Formula, Symmetry, Case, measured, Theory, Remark, Result
BiSb₃Te₆, Cm, -, -, PBE+D3, -, volume 33.4 Å³ per atom
ordered AlP₀.₈₇₅As₀.₁₂₅, Cm, -, -, PBE+D3, doubtful, mean electron effective mass 0.22 electron masses
GaSb (gallium antimonide), P4/mmm, -, -, PBE, -, volume 24.4 Å³ per atom
GeS, -, sheet, -, PBEsol, -, electron affinity 3.31 eV
TiBr₄ (titanium tetrabromide), C2/c, "ε_biax = +2.4% in the (001) plane, all other strains zero", -, r2SCAN+D3(BJ), -, mean distance to the nearest neighbour 2.416 Å; shortest distance from Ti to its first shell of neighbours 2.346 Å; longest distance from Ti to its first shell of neighbours 2.738 Å
GeTe (germanium telluride), -, "two-dimensional structure, biaxially strained in plane by -0.5%", -, PBEsol, -, "energy relative to the unstrained cell 0.624 meV/atom; mean in-plane stress, positive in tension -0.350 N/m"
MoReSe₄, -, "two-dimensional structure, at the lattice parameters of MoReS₄", -, r²SCAN, -, density of states within about 0.2 eV of the Fermi level 0.377 states/eV per atom
KScNb2O6, P4/mmm, at 5 GPa, -, PBE, -, lattice constant a 3.982 Å; lattice constant c 7.875 Å; density 4.866 g/cm³; mean distance to the nearest neighbour 2.129 Å; shortest distance from Sc to its first shell of neighbours 2.662 Å; longest distance from Sc to its first shell of neighbours 2.816 Å
Hf2ZrCrN4, Pmm2, -, -, PBEsol, -, density of states within about 0.2 eV of the Fermi level 0.414 states/eV per atom; spin polarisation near the Fermi level 15.49 %; largest spin moment on one atom 2.311 μB
ordered Sc₀.₇₅In₀.₂₅N, P4/mmm, -, -, RPBE, -, shear modulus (Hill average) 120.9 GPa; Young's modulus (Hill average) 293.1 GPa; elastic constant C11 355.3 GPa; elastic constant C12 47.58 GPa; elastic constant C13 107.0 GPa
Sn₂Si, P3m1, -, -, GFN1-xTB (tight binding), -, volume 29.6 Å³ per atom
ordered GeSe₀.₅Te₀.₅, -, two-dimensional structure, -, HSE03, -, computed smallest direct gap 0.894 eV
Cu4SbAs, P4mm, -, -, MACE-MPA-0 (machine-learned potential), -, formation energy 0.03 eV per atom
InAlCdO₄, R3m, -, -, SevenNet-0 (machine-learned potential), -, lowest optical phonon at the zone centre (negative if imaginary) 66.54 cm⁻¹
NbFeSb, F-43m, -, -, LDA, -, bulk modulus 200 GPa
Hg2Mg5S6Te, R3m, -, -, PBE+U, -, computed band gap 0.00 eV
Ba₂RuFeO₆, P-3m1, -, -, r²SCAN, -, largest spin moment on one atom 4.040 μB
Pb₂CaI₆, P3m1, "ε_biax = +1.5% in the (0001) plane, all other strains zero", -, PBE+D3(BJ), -, mean electron effective mass 0.36 electron masses
GaAl₂As₃, P3m1, "ε_biax = +1.5% in the (0001) plane, all other strains zero", -, r²SCAN, -, mean distance to the nearest neighbour 2.471 Å; shortest distance from As to its first shell of neighbours 2.469 Å; longest distance from As to its first shell of neighbours 2.489 Å
ordered Ga₀.₅Al₀.₂₅In₀.₂₅Sb, Pmm2, under uniaxial strain of +1.5% in the [010] direction, -, PBE, doubtful, energy relative to the unstrained cell 1.369 meV/atom
HfO2, P42/nmc, -, HfO2 (phase not stated): band gap 5.68 eV (approximate value), PBEsol, -, computed band gap 4.59 eV
ordered Sn₀.₇₅Si₀.₂₅, P3m1, under uniaxial strain of -0.75% in the [0001] direction, -, LDA, -, density of states within about 0.2 eV of the Fermi level 0.101 states/eV per atom
Na₂MgSn, P6₃/mmc, under uniaxial strain of +1% in the [0001] direction, -, PBE+D3, -, computed band gap 0.00 eV
PbSi₉, I-4m2, -, -, MACE-MPA-0 (machine-learned potential), -, shear modulus (Hill average) 32.80 GPa; Young's modulus (Hill average) 85.63 GPa; elastic constant C11 128.8 GPa; elastic constant C12 31.69 GPa; elastic constant C13 57.79 GPa; elastic constant C33 107.5 GPa
BaAlGaO₃Br₂, P-62c, -, -, PBEsol, -, mean electron effective mass 0.33 electron masses
cubic perovskite potassium zinc fluoride, -, under uniaxial strain of -1.6% in the [001] direction, -, PBE, -, "energy relative to the unstrained cell 1.019 meV/atom; uniaxial stress, positive in tension -1.526 GPa"
BaZnF₄ (barium zinc fluoride), R-3m, -, -, PBE, -, computed band gap 3.52 eV
ordered Ge₀.₈₇₅Sn₀.₁₂₅, P3m1, "(0001) biaxial strain, ε = +3%", -, PET-OMAD-S (machine-learned potential), -, volume 25.3 Å³ per atom
SrCr₂SnO₆, Amm2, -, -, PBE+U, -, volume 11.9 Å³ per atom
FeGeSi, Cmmm, "-3% biaxial strain in the (001) plane, other dimensions held", -, PBEsol, -, net magnetic moment 0.32 μB per atom
Ge₃Hf₃N₈, P-6, "(0001) biaxial strain, ε = -1%", -, PBEsol, -, mean electron effective mass 0.31 electron masses
ReMn₂Si, Fm-3m, -, -, r²SCAN, -, mean Fermi velocity 3.424 10⁵ m/s